Simulation summary

| compound | system | method | remark | ¹⁷O C_Q [MHz] |
|---|---|---|---|---|
| amorphous indium-gallium oxide (1:2 In:Ga) | O atom (bonded to 2 In and 2 Ga; 3.65 Å from the defect) at an O vacancy (charge +2; the missing O was bonded to 1 In and 2 Ga; nearest metals Ga at 2.1 Å, In at 2.1 Å, Ga at 2.2 Å, Ga at 2.6 Å and Ga at 3.4 Å) | HSE06 on r²SCAN geometries | such values missed their lab check; a learned potential made the glass; the sign means little, as η is near 1 | -1.51 |
| amorphous gallium-zinc oxide (1:5 Ga:Zn) | O atom (bonded to 1 Ga and 3 Zn at 1.86 to 2.16 Å), quenched structure 6, no defects | r²SCAN with semicore states | such values missed their lab check; a learned potential made the glass | 2.63 |
| amorphous gallium-zinc oxide (2:1 Ga:Zn) | O atom (bonded to 2 Ga and 1 Zn at 1.82 to 1.93 Å), quenched structure 8, no defects | r²SCAN with semicore states | such values missed their lab check; a learned potential made the glass | 4.06 |
| amorphous In-Ga-Zn oxide (In:Ga:Zn = 1:1:2) | O atom (bonded to 1 In, 1 Ga and 2 Zn; 2.65 Å from the defect) at interstitial H (charge -1; as a hydroxyl; nearest metals Ga at 2.3 Å, Ga at 2.4 Å, In at 2.8 Å, In at 2.8 Å and Zn at 2.9 Å) | HSE06 on r²SCAN geometries | such values missed their lab check; a learned potential made the glass; it may ionize in a larger cell; metals trap two of the electrons, and in HSE06 such forms are almost never as stable as charge +1; includes a lasting rearrangement of the glass | -2.40 |